First-principles data

Crystal	Symmetry	System	Functional	Remark	Result
tetragonal HfZrV2Ge2	I4mm	-	DFT (r2SCAN)	-	V/N 17 A^3/atom
tetragonal Ca3BeN2O	P4/mmm	-	DFT (PBEsol)	-	calculated min. direct gap 1.362 eV
hexagonal La2AuSi3	P-6m2	-	DFT (r2SCAN)	-	density 6.830 g/cc; nearest-neighbor distance averaged over all atoms 2.713 Å; lattice parameter along the a axis 4.229 Å; lattice parameter c 8.774 Å; average distance from the Au site to its 3 nearest neighbors 2.442 Å
tetragonal Ba2ZnTe2F2	P-4m2	-	DFT (r2SCAN)	-	lattice parameter along the a axis 4.438 Å; lattice parameter c 9.535 Å; density 5.598 g/cc; nearest-neighbor distance averaged over all atoms 2.676 Å; minimum first-shell coordination distance d_min of Te 2.698 Å; maximum distance from Te to its first-shell neighbors 2.698 Å
ZrTiCu2Si4	P4mm	-	PET-OMAD-S (machine-learned potential)	-	lowest zone-centre optic mode frequency (negative when imaginary) 137.9 cm⁻¹
trigonal SrOs2O6	P-31m	(0001) biaxial strain, ε = +1%	DFT-LDA	-	lowest zone-centre optic mode frequency (negative when imaginary) 98.70 cm⁻¹
trigonal CaCoPtO6	P312	using the CaIrPtO6 cell parameters	optB88-vdW	-	DOS within ~0.2 eV of EF 0.625 states/eV per atom; spin polarization around the Fermi energy -60.98 %; largest on-site spin moment 0.966 μB
hexagonal SrPt2Cu3	P6/mmm	using the SrPt2Au3 cell parameters	r²SCAN+SOC	-	DOS within ~0.2 eV of EF 0.429 states/eV per atom
NaAcSbH	P-6m2	-	WC	-	electron band mass 0.26 m_0
In2AlAs3	P63mc	-	PET-MAD-S 1.6+D3(BJ) (machine-learned potential)	-	V/N 26 A^3/atom
LiCo2GaO4	I-42m	-	hybrid DFT (HSE06)	not the ground state	density 4.688 g/cc; nearest-neighbor distance averaged over all atoms 1.904 Å; lattice parameter along the a axis 4.519 Å; lattice parameter c 8.967 Å; average distance from the Co site to its 4 nearest neighbors 1.979 Å
La3YO	Pm-3m	at 0.5 GPa	MACE-MPA-0 (machine-learned potential)	without LO-TO splitting	highest phonon wavenumber at q = 0 (without LO–TO splitting) 266 cm⁻¹
tetragonal CdGa2SiN4	I-42m	pressure: 10 GPa	hybrid DFT (HSE06)	-	calculated min. direct gap 3.530 eV
orthorhombic ordered BaSe0.75Te0.25	Pmmm	-	DFT-LDA	-	V/N 36 A^3/atom
HfTiSn2C4	P3m1	-	GW (G0W0@r²SCAN)	-	calculated band-gap energy 1.8 eV
L10 AuCu	-	under uniaxial strain of -2.4% in the [001] direction, other dimensions fixed	N12	doubtful: the k-mesh, or the interpolation on it, may be too coarse	total energy per atom referenced to zero strain 6.043 meV/atom; uniaxial normal stress (compression negative) -4.239 GPa